{"formula": "AlN (aluminum nitride)", "case": "O_{N}-V_{Al} complex, charge -1, spin 1/2, about C1 symmetry, nucleus: O with 3 Al at 1.81 to 1.82 Å, part of the defect, 3.56 Å from the atom with the most spin", "xc": "DD-PBE0 on HSE06 geometries", "isotropic ¹⁷O hyperfine coupling a [MHz]": 0.71, "axial ¹⁷O hyperfine coupling b (A∥ = a + 2b) [MHz]": -0.31, "quadrupole coupling eQVzz/h of ¹⁷O [MHz]": 3.50, "net spin on the atom (in its Voronoi cell) [electrons]": 0.001}
{"formula": "alpha-quartz SiO2", "sg": "P3221", "case": "C on Si's site next to interstitial Cu, charge +2, spin 1/2, about C1 symmetry, nucleus: O with 2 Si at 1.62 to 1.64 Å, 2.49 Å from the atom with the most spin", "xc": "PBEsol on HSE06 geometries", "isotropic ¹⁷O hyperfine coupling a [MHz]": -8.28, "axial ¹⁷O hyperfine coupling b (A∥ = a + 2b) [MHz]": -2.50, "quadrupole coupling eQVzz/h of ¹⁷O [MHz]": -4.60, "net spin on the atom (in its Voronoi cell) [electrons]": 0.013}
{"formula": "polar orthorhombic hafnium oxide", "sg": "Pca2_1", "case": "Al_{Hf}, charge +1, spin 1, about C1 symmetry, nucleus: O with 3 Hf at 2.02 to 2.20 Å, 2.65 Å from the atom with the most spin", "xc": "r2SCAN on HSE06 geometries", "remark": "a lower, rearranged state exists; the electron may be partly the host's own; in a test radical the isotropic part was over 25% off the all-electron value", "isotropic ¹⁷O hyperfine coupling a [MHz]": -6.06, "axial ¹⁷O hyperfine coupling b (A∥ = a + 2b) [MHz]": -6.15}
{"formula": "zircon-type hafnium silicate", "case": "H_{i}-H_{i} complex, charge -1, spin 1/2, about C2 symmetry, nucleus: O with 1 Si at 1.70 Å and 2 Hf at 2.10 to 2.22 Å, 2.57 Å from the atom with the most spin, mean of 2 alike", "xc": "r2SCAN on HSE06 geometries", "remark": "this charge is never the stable one; in a test radical the isotropic part was over 25% off the all-electron value", "isotropic ¹⁷O hyperfine coupling a [MHz]": -15.9, "axial ¹⁷O hyperfine coupling b (A∥ = a + 2b) [MHz]": -3.15}